Computed values

FeMg2O6W (P1) was studied in r²SCAN+U, where its site magnetic moment (max.) equals 3.87 Bohr magnetons, its μ_0M_s equals 0.00 T and its magnetic energy difference ΔE = E_other − EFM (lowest-energy other order) equals -106.4 meV per magnetic atom.

Os2PaSi2 (I4/mmm) was studied in r²SCAN (remark: the magnetic order is undecided), where its site magnetic moment (max.) equals 0.18 Bohr magnetons, its μ_0M_s equals 0.03 T, its unsigned degree of spin polarisation at EF equals 19 % and its magnetic energy difference ΔE = E_other − EFM (lowest-energy other order) equals 1 meV per magnetic atom.